PET-MAD-S 1.6 (machine-learned potential) run on Sn2SeS3 (P1, no. 1) finished: energy of mixing from SnS2 and SnSe2 in the I-42d structure = 1.106 meV/atom